{"formula": "OH-terminated amorphous HfO₂ (6.7 OH nm⁻²)", "case": "reaction CoCp(CO)2 → Co(CO)2* + C5H5* (CoCp(CO)2 = dicarbonyl(cyclopentadienyl)cobalt), cell footprint 1.19 nm²", "xc": "HSE06-D3(BJ)//r2SCAN+rVV10", "remark": "not checked against measurements; one patch of a glass that a learned potential made", "final-state energy with products adsorbed, relative to reactants at infinite separation [eV]": 0.23}
{"formula": "bare TiN(100)", "case": "reaction EtI → C2H4I* + H* (by C-H scission, with the H going to the surface's N; EtI = iodoethane), 1.16 nm² cell", "xc": "rev-vdW-DF2//r2SCAN+rVV10", "remark": "not checked against measurements", "final-state energy with products adsorbed, relative to reactants at infinite separation [eV]": 0.33}
{"formula": "OH-terminated amorphous SiO₂ (4.1 OH nm⁻²)", "case": "reaction C6H15Si* + H2O → C6H16OSi + H* at a full inhibitor layer of butyl(dimethylamino)dimethylsilane (bound by SiMe2(nBu)(NMe2) + H* → SiC6H15* + C2H7N; 2.1 per nm²), cell footprint 1.45 nm²", "xc": "HSE06-D3(BJ)//r2SCAN+rVV10", "remark": "r2SCAN+rVV10 missed its lab check on layers' densities and losses; one patch of a glass that a learned potential made; the slab has a lower form", "final-state energy with products adsorbed, relative to reactants at infinite separation [eV]": -0.20, "overall energy change of reaction from isolated reactants to isolated products [eV]": 0.98, "gaseous product desorption energy [eV]": 1.18}
{"formula": "amorphous Al2O3 with 7.2 F per nm²", "case": "reaction HfCl4 → HfCl3* + Cl* at a full inhibitor layer of (dimethylamino)trimethylsilane (bound by SiMe3(NMe2) → SiMe3(NMe2)*; 0.9 per nm²), 1.11 nm² cell", "xc": "HSE06-D3(BJ)//r2SCAN+rVV10", "remark": "not checked against measurements; one patch of a glass that a learned potential made; the slab has a lower form", "final-state energy with products adsorbed, relative to reactants at infinite separation [eV]": -1.48}
{"formula": "pristine W(110)", "case": "reaction TaCl5 → TaCl4* + Cl* at a full inhibitor layer of butanethiol (bound by BuSH → C4H9S* + ½ H2; 6.1 per nm²), less one molecule per cell,, cell footprint 1.48 nm²", "xc": "optB88-vdW//r2SCAN+rVV10", "remark": "not checked against measurements; the inhibitors move aside, over an unknown barrier; the reference layer relaxed to a lower form", "final-state energy with products adsorbed, relative to reactants at infinite separation [eV]": -0.84}
{"formula": "pristine Cu(111)", "case": "reaction C3H7O* → C3H7* + O* at a full inhibitor layer of isopropanol (bound by iPrOH → C3H7O* + ½ H2; 3.4 per nm²), cell footprint 1.48 nm²", "xc": "r2SCAN+rVV10", "remark": "this method missed its lab check on layers' densities and losses; the products may lie far above their lowest places", "ΔE_rxn to the adsorbed products [eV]": 1.35}
{"formula": "Si₀.₅Ge₀.₅(100)-(2×1) slab with one H adsorbed on each atom of the surface dimers", "case": "reaction MoCl5 → MoCl4* + Cl* (opening one of the surface's Si-Ge bonds), cell footprint 1.22 nm²", "xc": "HSE06-D3(BJ)//r2SCAN+rVV10", "remark": "not checked against measurements; one random arrangement of the alloy; other bonds change too", "energy change from isolated reactants to adsorbed products, surface annealed [eV]": -1.76}
{"formula": "bare Ru(0001)", "case": "reaction Mn(EtCp)2 → Mn(EtCp)* + EtCp* (Mn(EtCp)2 = bis(ethylcyclopentadienyl)manganese), 1.01 nm² cell", "xc": "rev-vdW-DF2//r2SCAN+rVV10", "remark": "not checked against measurements; the gas's spin state is unsure", "final-state energy with products adsorbed, relative to reactants at infinite separation [eV]": -5.13}